Calculated properties

According to MACE-MPA-0 (machine-learned potential), the (100) surface of AgPbSeF (P4/nmm) (4.1 Å film) has a surface energy of 0.26 J/m2.

According to HISS, CuPtSb (Cmce) has a calculated band gap of 0.00 eV.

At the PET-OMAD-S (machine-learned potential) level, a (010)-oriented In2AlBSb4 surface (Cm) (10.7-Å-thick slab) shows a surface energy of 0.35 J/m2.

At the PBEsol level, Y3AuZn2AlGa2 (Amm2) shows an energy of formation of -0.63 eV/atom.

At the r²SCAN+D3(BJ) level, ordered Ni5SiSe0.5S1.5 (Amm2) shows a density of 6.495 g/cm³, a mean distance to the nearest neighbour of 2.255 Å, a lattice constant a of 4.953 Å, a lattice constant b of 4.953 Å, a lattice constant c of 17.06 Å and a mean distance from Se to its 4 nearest neighbours of 2.314 Å.

At the TM level, Al incorporated on the Ge sublattice in Ti2Ge (I4/mcm) (site fraction 1/8) shows a density of states within about 0.4 eV of the Fermi level of 0.711 states/eV per atom.

At the mBEEF level, the (110) surface of Ba4CuZn (P4/mmm) (11.3 Å film) shows a work function of 2.43 eV.

According to PBEsol, a (010)-oriented La3In2 surface (Immm) (11.1-Å-thick slab) has a surface energy of 1.04 J/m2.

At the r2SCAN level, a neutral Au vacancy in Mg2Au2Ag (P4/mbm) (simulation box of 30 atoms) shows a mean outward shift of the defect site's first shell of neighbours of -0.089 Å and a largest shift of a host atom of 0.264 Å.

According to PBEsol, a neutral Cu-on-Pd antisite in CaLaPdCu (F-43m) (simulation box of 32 atoms) has a density of states within about 0.4 eV of the Fermi level of 0.634 states/eV per atom.

According to LDA, tellurium disulfide (C2) (remark: doubtful: the cell and its end members may not have kept one structure) has an energy of mixing from S and Te in the P3221 structure of 40.50 meV/atom.

According to r2SCAN, a (0001)-oriented Ag3Sn surface (P6_3/mmc) (9.5-Å-thick slab) has a surface energy of 0.66 J/m2.

According to r2SCAN, a (110)-oriented RhPdZnGa surface (F-43m) (4.2-Å-thick slab) has a work function of 4.68 eV.

At the r2SCAN level, a neutral As vacancy (site 6 of 6) in In3Ga4PAs6 (R3m) (42 atoms per supercell, pure elements as reference) shows a defect formation energy of 2.52 eV.

At the optB88-vdW level, Pb incorporated on the Sn sublattice in calcium orthostannate (Pbam) (site fraction 1/4) (remark: doubtful: it includes the strain energy of another functional's geometry) shows a substitution energy of 2.40 eV.

At the r2SCAN level, the neutral Ba self-interstitial in Ba2YPdO6 (Fm-3m) (simulation box of 40 atoms) shows a density of states within about 0.4 eV of the Fermi level of 0.581 states/eV per atom.

At the PBEsol level, a (10-10)-oriented ScNb2B6 surface (P6/mmm) (18.6-Å-thick slab) shows a density of states within about 0.2 eV of the Fermi level of 0.219 states/eV per atom.

At the MS-B86bl level, a neutral Hf vacancy in HfFe4Pt (F-43m) (simulation box of 24 atoms) shows a density of states within about 0.4 eV of the Fermi level of 0.787 states/eV per atom, a spin polarisation near the Fermi level of -36.50 % and a largest spin moment on one atom of 2.562 μB.

At the PBEsol level, the (110) surface of YAuAgIn (F-43m) (9.7 Å film) shows a surface energy of 1.14 J/m2.

According to PBEsol, the neutral Ga self-interstitial in Ga2Al3BAs6 (Cm) (72 atoms per supercell, pure elements as reference) has a defect formation energy of 1.14 eV.

According to HSE06, a neutral vanadium-on-Nb antisite in NbVGe2Sb2 (P4mm) (24 atoms per supercell, pure elements as reference) (remark: doubtful: it includes the strain energy of another functional's geometry) has a defect formation energy of 0.83 eV.

At the HSE06 level, vanadium incorporated on the W sublattice in WMo2Se2Te4 (P-6m2) (site fraction 1/4) (remark: doubtful: it includes the strain energy of another functional's geometry) shows a substitution energy of -0.41 eV.

At the r2SCAN level, a neutral Pd-on-Sr antisite in SrPd3P (C2/m) (simulation box of 30 atoms) shows a mean outward shift of the defect site's first shell of neighbours of -0.081 Å and a largest shift of a host atom of 0.285 Å.

According to HSE06+D3(BJ), Zn2In2S5 (R3m) has a calculated smallest direct gap of 0.895 eV. In experiments on it, the band gap is 2.7 eV (IIIa, 300 K, direct, E perpendicular to c, absorption).

According to r2SCAN, a (11-20)-oriented BaCo2F6 surface (P-31m) (8.0-Å-thick slab) has a largest spin moment on one atom of 2.687 μB.

According to PBEsol, a (010)-oriented In3AlN3P surface (Cm) (10.7-Å-thick slab) has an electron affinity of 4.15 eV.

According to LDA, Cd substituting for Al (site 1 of 3) in MnAl6 (Cmcm) (1 in 36) has a density of states within about 0.4 eV of the Fermi level of 0.362 states/eV per atom.

According to PBEsol, a neutral Ga-on-In antisite (next to 4 Sb) in ordered In0.8Ga0.2As0.4Sb0.6 (I-4m2) (30 atoms per supercell, pure elements as reference) has a defect formation energy of -0.13 eV.

At the vdW-DF2 level, a (110)-oriented Ni4Zn surface (I4/m) (7.8-Å-thick slab) (remark: doubtful: it includes the strain energy of another functional's geometry) shows a surface energy of 2.01 J/m2.

According to HSE06, the (110) surface of NaSrAs (F-43m) (10.1 Å film) has a calculated band gap of 1.44 eV.

At the PBEsol level, a (100)-oriented FePdNi4 surface (C2/m) (11.3-Å-thick slab) shows a mean distance to the nearest neighbour of 2.432 Å, a distance between the film's outermost nuclei of 9.868 Å and a shortest distance between two atoms of 2.360 Å.

At the PET-OMat-S (machine-learned potential) level, Ru2PtAl3 (P4/mmm) shows an energy of formation of -0.82 eV/atom.